First-principles data

Within DFT (r2SCAN), YSc2InN4 [Pmm2, No. 25] (+2% biaxial strain in the (001) plane) is found to have a computed Eg of 1.13 eV.
Within DFT (LDA), NbTi2MoS8 [P-6m2, No. 187] is found to have a D(E) averaged from about 0.4 eV below to about 0.4 eV above EF of 0.421 states/eV per atom.
Within HSE06@PBE, Ga8Te3Se3S2 [Cm, No. 8] (+3% uniaxial strain along [010]) is found to have a computed smallest direct gap of 1.008 eV.
Within SevenNet-0 (machine-learned potential), chalcopyrite magnesium silicon phosphide is found to have a shear modulus (VRH average) of 25.44 GPa, a Hill-averaged Young's modulus of 68.11 GPa, a C11 of 105.9 GPa, a C12 of 61.55 GPa, a C13 of 57.55 GPa and a C33 of 78.33 GPa.
YScAlN3 [Cmmm, No. 65] was studied in PET-OMat-S (machine-learned potential), where its V/N equals 12.0 Å3/atom.
MoFeB2 [Pmc21] (on the lattice of CrFeB2) was studied in DFT-PBE, where its D(E) averaged from about 0.2 eV below to about 0.2 eV above EF equals 0.554 states/eV per atom, its electron spin polarization in an energy window around EF equals -37.14 % and its highest spin moment of any atom equals 1.247 Bohr magnetons.
Fe3Co3O8 [R-3m, No. 166] was studied in DFT-PBEsol, where its ρ_calc equals 5.856 g/cm^3, its avg. NN distance rNN equals 1.885 Å, its lattice constant a equals 5.709 Å, its lattice parameter c equals 14.24 Å and its average Fe-site bond length (6 nearest neighbors) equals 1.990 Å.
TiWO5 [Pmn21, No. 31] (on the lattice of HfWO5) was studied in DFT-PBEsol, where its avg. NN distance rNN equals 1.826 Å and its average Ti-site bond length (5 nearest neighbors) equals 2.014 Å.